First-principles data

| Formula | Space group | Method | Result |
|---|---|---|---|
| Mn3Sn2 | R-3m | DFT-r2SCAN | average Mn Bader charge 0.27 e; average Sn Bader charge -0.40 e |
| monoclinic BaNa2Cs2F7 | C2/m, no. 12 | DFT-r2SCAN | theoretical energy band gap 0.0 eV |
| hureaulite-type Co5(HPO4)2(PO4)2·4H2O | - | r²SCAN+U | μ_0M 0.098 T |
| monoclinic Ni2La3Si4 | C2/m, no. 12 | DFT-r2SCAN | average Bader volume per La atom 22.2 Å3; average Bader volume per Ni atom 16.5 Å3; average Bader volume per Si atom 20.8 Å3 |
| tetragonal Al12NbZr3 | P4mm, no. 99 | DFT-r2SCAN | perceptual lightness L* 79; CIELAB a* 0.00; b* (CIELAB color) 2; C* 2 |
| tetragonal Mn2Cu10Sb4S13 | I-42m, no. 121 | DFT-r2SCAN | formation energy from the elements -0.4 eV atom⁻¹ |
| orthorhombic Mo2WSc | Imm2, no. 44 | DFT-r2SCAN | density of electronic states at ε_F 0.79 per eV per atom |
| tetragonal AgRbC2 | P4/mmm, no. 123 | DFT-r2SCAN | minimum C–C interatomic distance 1.24 Å; Ag–C nearest-neighbor distance 2.03 Å; Rb–C nearest-neighbor distance 3.24 Å |